DFT results

Compound  System  Theory  Remark  EIS − E(DB⁰) − E(H2, gas) [eV]  Transition-state energy relative to the isolated neutral dangling bond and gas-phase H2 [eV]  ΔEFS vs. DB⁰ + H2(g) [eV]  Reaction energy at infinite separation of reactants and products [eV]
Si dangling bond (backed by three O) near the interface of SiO2 on Si(001) under 1.5% biaxial tension  3.6 Å into the amorphous SiO2 from interface 2, total charge 0, reaction: Si• + H2 → Si-H + H  r2SCAN  one path at one site in one model; the same calculation in HSE06 missed its lab check  -0.02  0.45  0.38  0.45
Si3≡C• dangling bond near the SiO2/4H-SiC polar-face interfaces, model 4  0.8 Å into the 4H-SiC from interface 2, the C face, (000-1), of 4H-SiC against SiO2, total charge 0, reaction: C• + H2 → C-H + H  RPBE  one path at one site in one model; the same calculation in HSE06 missed its lab check  0.63  1.22  0.78  0.44